L12 PtNi3 [Pm-3m], +2% biaxial strain in the (110) plane / SCAN / magnetic moment 0.74 μ_B/atom; vs observed: unstrained PtNi3 (Cu3Au type (L1_2), ordered, Pm-3m): saturation moment per atom = 0.38 μB (annealed, ordered; extrapolated to 0 K)
Hg3ZnSe4 [R3m] / LDA / volume per atom 26.5 Å³ per atom
orthorhombic ZrCaO3 / PBEsol / static dielectric constant ε_0 40.2; vs observed: static permittivity = 27 (ceramic, microwave frequency)
TeSbBr [No. 156] / HSE06+D3(BJ) / theoretical band-gap energy 1.11 eV